[r2SCAN+rVV10] NiRhTe4 (P2/m): electrons per atom (filled shells, Ni 3d) = 8.8, band centre from the Fermi level (filled shells, Ni 3d) = -2.43 eV, electrons per atom (filled shells, Rh 4d) = 8.4, band centre from the Fermi level (filled shells, Rh 4d) = -2.77 eV, electrons per atom (filled shells, Te 5s) = 1.9, band centre from the Fermi level (filled shells, Te 5s) = -11.63 eV
[r²SCAN] Ni₃Co₂Fe (P2₁/m): nearest neighbours (Co–Co) = 2.44 Å, nearest neighbours (Co–Ni) = 2.44 Å, nearest neighbours (Fe–Co) = 2.46 Å, nearest neighbours (Ni–Ni) = 2.46 Å